Computed values

[DFT-PBE] hexagonal Be3InPBi2 (P-6m2): formation enthalpy = 0.18 eV/atom